DFT results

Task: estimate the r2SCAN meta-GGA result for MnTeS (F-43m, cubic).
Answer: mean Bader charge (Mn) 1.09 e, mean Bader charge (Te) -0.25 e and mean Bader charge (S) -0.84 e

Task: estimate the r2SCAN meta-GGA result for TiAs2 (Pnma).
Answer: mean Bader charge (Ti) 1.45 e and mean Bader charge (As) -0.73 e

Q: What does r2SCAN meta-GGA give for MgCdPdF6 (P-31c, #163)?
A: The mean Bader charge (Mg) is 1.79 e, the mean Bader charge (Cd) is 1.55 e, the mean Bader charge (Pd) is 1.31 e and the mean Bader charge (F) is -0.77 e.

Q: What does r2SCAN meta-GGA give for BaSr<sub>3</sub>Mg (C2/m, monoclinic)?
A: The mean Bader charge (Ba) is 0.16 e, the mean Bader charge (Sr) is 0.57 e and the mean Bader charge (Mg) is -1.74 e.